First-principles data

## InNaK₂Sb₂ in Cmce, no. 64
r²SCAN+rVV10 results
hot-electron energy loss rate due to polar optical phonons: 0.443 eV/ps
polar optical phonon (POP) emission time τ_em for hot electrons: 20.7 fs
effective mass m* of hot electrons: 0.400 m_e
1/ε_∞ − 1/ε_0 entering the cooling rate: 0.0472